r²SCAN+rVV10 predicts that the reaction CCTBA → C12H9Co2O6* + H* (by C-H scission; CCTBA = dicobalt hexacarbonyl tert-butylacetylene) at a full inhibitor layer of butanethiol (bound by BuSH → C4H9S* + ½ H2; 5.7 per nm²), less one molecule per cell, on clean Ru(0001) surface (1.57 nm² cell) has a C–H distance between the reacting atoms in the transition state of 1.70 Å, a H–Ru distance between the reacting atoms in the transition state of 1.68 Å and a C–Ru distance between the reacting atoms in the transition state of 2.47 Å.

r²SCAN+rVV10 gives the reaction Hf(MeCp)2Me2 → C14H19Hf* + H* (by C-H scission; Hf(MeCp)2Me2 = dimethylbis(methylcyclopentadienyl)hafnium) at a full inhibitor layer of acetylacetone (enol) (bound by Hacac → C5H7O2* + ½ H2; 2.7 per nm²) on clean W(110) surface (1.48 nm² cell) a C–H distance between the reacting atoms in the transition state of 1.85 Å, a H–W distance between the reacting atoms in the transition state of 1.91 Å and a C–W distance between the reacting atoms in the transition state of 3.03 Å.